First-principles data

Task: estimate the HSE06 on r2SCAN geometries result for an O atom (bonded to 1 In and 2 Ga; 3.02 Å from the defect) at interstitial H (charge -1; as H on metal; nearest metals Ga at 1.5 Å, Ga at 2.2 Å, Ga at 2.8 Å, Ga at 3.1 Å and Ga at 3.7 Å) in amorphous In-Ga oxide (In:Ga = 1:2) (remark: such values missed their lab check; a learned potential made the glass; usually not the lowest form at this charge; includes a lasting rearrangement of the glass).
Answer: ¹⁷O NMR quadrupolar coupling parameter C_Q 4.02 MHz

Q: What does DFT-r2SCAN give for an O atom (bonded to 4 Zn; 3.04 Å from the defect) at an O vacancy (charge +2; the missing O was bonded to 2 Ga and 1 Zn; nearest metals Zn at 2.7 Å, Ga at 2.7 Å, Ga at 3.1 Å, Zn at 3.7 Å and Ga at 3.8 Å) in amorphous Ga-Zn-O with Ga:Zn = 1:1 (remark: such values missed their lab check; a learned potential made the glass)?
A: The ¹⁷O NMR quadrupolar coupling parameter C_Q is 2.01 MHz and the quadrupolar asymmetry is 0.75.

Task: estimate the rev-vdW-DF2 result for H(ads) on the Si-terminated (110) face of Mo3Si (1.5 H atoms/nm², most stable site) (remark: this method missed its lab check on pure metals).
Answer: E_ads(H) vs. ½ H2(g) (exothermic if < 0) -0.09 eV

Q: What does CCSD(T)//PBE0-D3(BJ) give for the gas-phase reaction SbEt3 + NH3 → SbEt2(NH2) + C2H6 (remark: not checked against measurements)?
A: The ΔH_298K for the reaction is -12.5 kJ/mol.

Q: What does r2SCAN+rVV10 give for an SnS-type monolayer of GeS (at +4% strain along the armchair axis with the other axis held, relaxed from a polar start) (remark: not checked against measurements)?
A: The valence band edge Ev at the zone centre relative to the vacuum above the top surface is -5.417 eV and the vacuum-aligned CBM at fractional position 0.74 along Γ→Y (top-side vacuum reference) is -3.351 eV.

Q: What does ωB97M-V/SMD//B3LYP-D4 give for the intermediate in the aqueous cleavage of the Si-N bond of Si(NH2)2(OH)-NHSiH3 (a cluster model of silicon nitride) by OH⁻ (no further explicit waters, etchant at 1 mol/L, associative path; at this point: adduct)?
A: The Si-N Wiberg bond order (bond to the leaving group) is 0.67, the charge of the central Si in Knizia's intrinsic atomic orbital scheme is 1.73 e and the IAO partial charge of the leaving nitrogen atom is -1.19 e.

Q: What does LAK on r2SCAN geometries give for an O atom (bonded to 1 In, 1 Ga and 1 Zn at 1.83 to 2.12 Å) in amorphous InGaZnO4 (defect-free, quenched sample 1) (remark: such values missed their lab check; a learned potential made the glass)?
A: The ¹⁷O NMR quadrupolar coupling parameter C_Q is 4.62 MHz.

Task: estimate the ωB97M(2) with measured sublimation enthalpies and rev-vdW-DF2's formation energy of the solid result for the reaction Co(EtCp)2(g) + 2 SiH3N(CH3)2(g) → CoSi2(s) + 2 cyclo[C(CHCH3)CHCHCHCH](g) + 2 HN(CH3)2(g) + 3 H2(g) (remark: the same calculation in ωB97M-V missed its lab check).
Answer: change in enthalpy on reaction, ΔH, at 298 K 2.25 eV

Q: What does DFT-PBEsol give for anatase-type TiO2 containing 1 interstitial H and 1 Ti-site Al for every 8 formula units (lowest arrangement found, stress-free, space group P1, the ideal anatase cell's axes a ≤ b) (remark: the same calculation in r2SCAN+rVV10 missed its lab check)?
A: The soft-mode frequency along the a axis is 192 cm⁻¹, the soft-mode frequency (E ∥ b) is 143 cm⁻¹, the soft TO mode frequency for E ∥ c is 338 cm⁻¹, the soft-mode fraction of the ionic dielectric tensor component ε_ion,aa is 0.19, the soft-mode share of the b-axis lattice permittivity is 0.19 and the relative contribution of the soft mode to the lattice dielectric constant along c is 0.30.

Task: estimate the DFT-HSE06 result for an O vacancy with added 2 H near the interface of amorphous Al2O3 on amorphous InGaZn4O7 (6.4 Å into the amorphous InGaZn4O7 from interface 1) (remark: one site in one model; one charge is only metastable; the passivant doesn't stay bonded at the defect; a nearby site is lower; a lower state of another sort isn't counted; includes a wider rearrangement of the stack; this method missed its lab check).
Answer: (+2/+1) charge transition level above the a-InGaZn4O7 VBM 3.82 eV

Task: estimate the HSE06 ΔSCF on r2SCAN+rVV10 geometries result for a Se atom (in HSe, which has no bond to the surface; bonded to H; accepting 4 H bonds from N) of reacted H2Se (split into HSe (with no bond to the surface) and H (on N)) on β-Si3N4(0001) (6.0 NH2/nm², 6.0 NH/nm²) (coverage 0.67 per nm²) (remark: not checked against measurements; other products may be lower).
Answer: Se 3d5/2 core-level shift with respect to Se bound to 2 H atoms in gaseous H2Se -5.56 eV

Task: estimate the r2SCAN+rVV10 result for a free-standing (001) nanosheet of β-Ga2O3 (C2/m) containing 6 layers of cations (indexed on a 12.2 × 3.0 × 5.8 Å cell, 2×1 cell, with 1 H2O taken up on each face per 37 Å² cell) (remark: not checked against measurements).
Answer: mean nearest-neighbor cation–anion distance in cation layer 1 from the surface (two-face average) 1.945 Å, mean nearest-neighbor cation–anion distance in cation layer 2 from the surface (two-face average) 1.930 Å and mean nearest-neighbor cation–anion distance in cation layer 3 from the surface (two-face average) 1.930 Å

Q: What does RPBE give for Ag at the Σ9 (221)[1-10] symmetric tilt grain boundary in fcc Cu (one solute atom per 0.77 nm²) (remark: only its sign in r2SCAN was checked against measurements)?
A: The Rice-Wang strengthening energy per solute atom (positive = strengthening, negative = embrittling), solute in its most stable site on either fracture surface is -0.48 eV.

Q: What does rev-vdW-DF2 give for the reaction Al(CH3)2* + TiBr4* → Al(CH3)2Br* + TiBr3* on the Al-terminated Al3Ti(110) surface (remark: this method puts whole depositions too far uphill; the program warned about an electronic state; an adsorbate has partly split)?
A: The reaction energy with each species adsorbed separately is 0.24 eV.

Task: estimate the harmonic transition-state theory on optB88-vdW//rev-vdW-DF2 result for ring cleavage of surface-bound cyclo[CCCHCHCH] to give the open-chain species CCHCHCHC* on Mo(110) (remark: the same calculation in rev-vdW-DF2 missed its lab check on barriers).
Answer: log10 of the forward rate constant in s⁻¹ at 200 °C 4.9, log10 of the forward rate constant in s⁻¹ at 300 °C 6.3, log10 of the forward rate constant in s⁻¹ at 400 °C 7.4 and 300 °C reverse rate constant, log10(k/s⁻¹) 1.5

Q: What does r2SCAN on r2SCAN+rVV10 geometries give for a surface O atom (bonded to Si, and to Hf of the adsorbate; 0.3 Å below the adsorbate-free surface's top heavy atom) beside the adsorbed product of the step O-Hf(OMe)3* → O-HfH(OMe)2* + H2C=O (earlier: Hf(OMe)4 monomer binds at O-H and loses OMe as MeOH) on SiO2(101) (α-cristobalite, single SiOH: 4.9 nm⁻²) (coverage 0.61 per nm²) (remark: the product may have lower forms)?
A: The Q_Bader of O (ground state) is -1.45 e and the Bader charge of O with the core hole (hole charge included) is -0.82 e.

Q: What does transition-state theory on PBE0-D3(BJ) give for the gas-phase reaction TiEt(OMe)3 → TiH(OMe)3 + C2H4 (remark: not checked against measurements)?
A: The log10 of the high-pressure-limit unimolecular rate constant k∞ in s⁻¹ at 200 °C is -5.3, the log10 of the high-pressure-limit unimolecular rate constant k∞ in s⁻¹ at 300 °C is -2.1 and the log10 of the high-pressure-limit unimolecular rate constant k∞ in s⁻¹ at 400 °C is 0.2.

Q: What does rev-vdW-DF2 give for SiFI adsorbed on Si-terminated IrSi(011) (axes b < a < c)?
A: The Bader net charge Q_ads is 0.62 e, the change in work function due to adsorption of one adsorbate per 1.57 nm² is -0.05 eV and the top harmonic vibrational frequency of the adsorbed species is 836 cm⁻¹.

Q: What does DFT-r2SCAN give for diffusion of the P_{As}-V_{As} complex in CuAu-I ordered InGaAs2 (space group No. 115) (an ordered alloy, path: the lowest for long-range travel within one plane, charge +1) (remark: a rival form or path lies close; not checked against measurements)?
A: The migration energy Em at ΔV/V0 = -1.5% (hydrostatic) is 2.549 eV, the migration energy Em at ΔV/V0 = +1.5% (hydrostatic) is 2.387 eV, the migration energy at -2% biaxial strain in the (001) plane is 2.706 eV, the migration energy at +2% biaxial strain in the (001) plane is 2.204 eV, the lowest migration barrier over all orientations with uniaxial stress along tetragonal [100] giving -1% strain is 2.584 eV and the lowest migration barrier over all orientations with uniaxial stress along tetragonal [100] giving +1% strain is 2.465 eV.

Task: estimate the transition-state theory on rev-vdW-DF2//r2SCAN+rVV10 (no better than guessing on published processes) result for the initial uptake of MoOCl4 after the inhibitor acetylacetone (enol) (100 Pa; a layer with a one-molecule gap in each cell wherever it stays) on bare W(110) versus amorphous SiO2 with 4.1 OH per nm² (precursor at 10 Pa) (remark: this method missed its lab check on sticking probabilities; first steps on ideal surfaces, not a film's selectivity; one patch of a glass that a learned potential made; the slab has a lower form; this approach missed its lab check on selectivity; uptake on W(110) may be too high).
Answer: log10[uptake rate on W(110) / uptake rate on SiO2] at 250 °C 2.3, log10[uptake rate on W(110) / uptake rate on SiO2] at 400 °C 2.9 and log10[uptake rate on W(110) / uptake rate on SiO2] at 550 °C 3.2

Q: What does transition-state theory on r2SCAN+rVV10 (no better than guessing on published processes) give for the initial uptake of MoCl5 after the inhibitor 1-hexyne (100 Pa; a full layer wherever it stays) on Mo(110) (clean) vs. a-SiO2 (4.1 OH nm⁻²) (precursor at 10 Pa) (remark: this method missed its lab check on sticking probabilities; first steps on ideal surfaces, not a film's selectivity; one patch of a glass that a learned potential made; the slab has a lower form; this approach missed its lab check on selectivity; uptake on Mo(110) may be too low; uptake on SiO2 may be too low)?
A: The log10[uptake rate on Mo(110) / uptake rate on SiO2] at 250 °C is -24.8, the log10[uptake rate on Mo(110) / uptake rate on SiO2] at 400 °C is -19.4 and the log10[uptake rate on Mo(110) / uptake rate on SiO2] at 550 °C is -16.0.

Q: What does ωB97M-V/SMD//B3LYP-D4 give for the aqueous cleavage of the B-N bond of B(OH)2-NHB(NH2)2 (a cluster model of boron nitride) by water (3 further explicit waters, in pure water, associative path) (remark: this method missed its lab check; in ωB97M-V/SMD it lies below a neighboring minimum, so is no barrier from that side)?
A: The activation free energy from the separated reactants to the first transition state (B–O bond formation) at 25 °C is 58.4 kJ/mol.

Q: What does HSE06 on r2SCAN geometries give for 4H-SiC (P63mc) with a substitutional As concentration of 3.0×10²¹/cm³ (6.25% of C lattice sites) (periodic array of neutral dopants, site beside 4 Si (hexagonal), at the undoped r2SCAN lattice, site symmetry 3m, no spin-orbit coupling) (remark: not checked against measurements; another form is close in energy, and other methods may prefer it; its carriers are neither clearly free nor bound; the conduction band edge is ill-defined)?
A: The shift on doping of the fourth-lowest level into which the conduction band edge splits is 0.234 eV and the spectral weight of the fourth-lowest level into which the conduction band edge splits is 21 %.

Q: What does HISS give for a C dangling bond (three Si back bonds) near the interface of SiO2 with the polar faces of 4H-SiC (0.8 Å into the 4H-SiC from interface 2, the C face, (000-1), of 4H-SiC against SiO2, total charge +1, reaction: C-H → bare C + H in a nearby bond) (remark: one path at one site in one model; the same calculation in HSE06 missed its lab check)?
A: The reverse energy barrier is 1.02 eV.